Crystal, Symmetry, Case, Method, ΔE_f [eV]
CdPb4Se2Te3, "Cm, no. 8", "neutral Cd_{Pb} (site 4 of 4), 30-atom cell, from the pure elements", r²SCAN, 0.23